β-Si3N4(10-10) (NH2: 4.5 nm⁻², NH: 4.5 nm⁻²), etch step (*N)SiF3 + H2O(g) → *NH + SiF3(OH)(g) (H2O breaking the last Si-N back bond; once the site has reacted with 2 HF; the site also has a dative bond to *NH2), computational cell spanning 1.32 nm² in the surface plane by HSE06-D3(BJ)//r2SCAN+rVV10 with a CCSD(T) cluster correction (remark: r2SCAN+rVV10 missed its lab check on barriers; a higher saddle may lie on the way; the by-product is still bonded) -> backward barrier from the surface-bound products 1.42 eV, ΔE_overall (maximum of later-state minus earlier-state energy, incl. desorption) 1.00 eV
trivalent Si center back-bonded to two Si atoms and one O atom near the Si(001)/Al2O3 interface, 0.6 Å into the Si from interface 2, the lower (001) face of Si against Al2O3, total charge 0, reaction: Si• + HF → Si-F + H by LC-ωPBE (remark: one path at one site in one model; the released atom ends up bonded, not free; an end point may not be fully relaxed; more than one step, with one saddle converged; not checked against measurements) -> backward barrier 2.03 eV